First-principles data

According to DFT (r2SCAN), KGe2H3O5 [P1] (remark: doubtful) has a directionally averaged hole effective mass (harmonic mean) of 2.771 m0.

According to DFT-PBEsol, RbK2I3 [P-3m1] has a directionally averaged hole effective mass (harmonic mean) of 1.009 m0, an isotropic shear modulus μ (Hill approximation) of 5.80 GPa, a modulus of elasticity (Hill average) of 14.96 GPa, an elastic constant C11 of 19.19 GPa and an elastic constant C12 of 6.53 GPa.